MoYN3 (space group C2/c), (110) facet / r2SCAN (remark: perhaps lowered by a distortion) / E_surf: 1.3 J m⁻²
Au5Os4Re5Hf12 (space group Cmmm), (100) facet / r2SCAN / E_surf: 1.5 J m⁻²
CaHf4O9 (space group P-1), (111) surface / r2SCAN / E_surf: 1.2 J m⁻²
GaSr5O2 (space group Cmmm), (021) facet / r2SCAN / E_surf: 0.5 J m⁻²
SnPd2Ba (space group Pnma), (201) facet / r2SCAN / E_surf: 0.8 J m⁻²
SiSbH (space group P-3m1), (10-11) facet / r2SCAN+D4 / E_surf: 0.3 J m⁻²
NbRbTe2 (space group P6_3/mmc), (10-11) facet / r2SCAN / E_surf: 0.3 J m⁻²
Al2InTa (space group I4/mmm), (112) facet / r2SCAN / E_surf: 1.3 J m⁻²
Nb3Si5As (space group C2), (001) facet / r2SCAN+rVV10 / E_surf: 2.1 J m⁻²
Nb3TeS3 (space group P6_3/m), (21-30) facet / r2SCAN+rVV10 / E_surf: 0.8 J m⁻²
TaNaN2 (space group Pna2_1), (110) facet / r2SCAN+rVV10 / E_surf: 1.9 J m⁻²
molybdenum monocarbide (space group Immm), (105) facet / PBEsol / E_surf: 2.8 J m⁻²